| formula | symmetry | functional | shear modulus G [GPa] | elastic modulus [GPa] |
|---|---|---|---|---|
| orthorhombic Ca₃PdN (calcium palladium nitride) | Pnma | r2SCAN | 30 | 78 |
| rhombohedral Ag₁₆Ta₁₅WO₄₈ (silver tantalum tungsten oxide) | R-3 | r2SCAN | 80 | 211 |
| orthorhombic Ca₄PdCu₃ intermetallic | Pmm2 | LDA | 23 | 61 |
| trigonal CaY₂NS₂ | P-3m1 | r2SCAN | 69 | 169 |